Calculated properties

orthorhombic In₃BP₃Sb (space group Amm2) | PET-OMat-S (machine-learned potential) | volume per atom: 24.3 Å³/atom